Simulation summary

1. Ca3Zn2Ga (P4/mmm): DFT-PBEsol volume 23.6 Å³ per atom